Cd2HgS2Te(100) surface (I-4m2, #119), 10.8 Å thick film
functional: vdW-DF3-opt1
theoretical lowest direct band-gap energy E_dir: 0.648 eV

La4SnPTe2 (P2/m, #10), neutral point defect Te_{Sn}, 32-atom host supercell, chemical potentials taken from the elemental phases
functional: PBEsol
E_form: -1.9 eV

Ba2Pd3In (R-3m, #166)
functional: vdW-DF3-opt1
mean density of states in a window of roughly ±0.4 eV centred on EF: 0.580 states/eV per atom

ScPd2AgGa2(10-10) surface (P-3m1, #164), 7.6 Å thick film
functional: r²SCAN+D3(BJ)
work function φ: 4.6 eV

CaPtSn (P31m, #157)
functional: r2SCAN
mean density of states in a window of roughly ±0.4 eV centred on EF: 0.437 states/eV per atom

ZnMoO4 (P2/c, #13), point defect Cu_{Zn}, on 1 of 4 sublattice sites
functional: PBEsol+DMFT
largest screened d-shell local moment in the paramagnetic phase: 0.919 Bohr magnetons
max. instantaneous d moment: 0.984 Bohr magnetons

Mg2Fe3P (R-3m, #166), point defect Ru_{Fe}, on 1 of 12 sublattice sites
functional: LDA
remark: not the ground state; doubtful: it includes the strain energy of another functional's geometry
energy of substitution: 0.0 eV

Ca4O3F2(001) surface (C2/m, #12), 14.3 Å thick film
functional: HSE03
electron affinity (EA): 1.0 eV